{"compound": "ordered Sc0.25Ga0.5Al0.25N", "space_group": "Pmm2, no. 25", "system": "[100] axis strained uniaxially by +1%", "method": "N12", "E(ε) − E(0) [meV/atom]": 0.860, "uniaxial tensile stress (negative in compression) [GPa]": 2.487}
{"compound": "InGa5Te3Se3", "space_group": "Cm, no. 8", "system": "[010] axis strained uniaxially by +1%", "method": "rVV10", "E(ε) − E(0) [meV/atom]": 0.491, "uniaxial tensile stress (negative in compression) [GPa]": 0.534}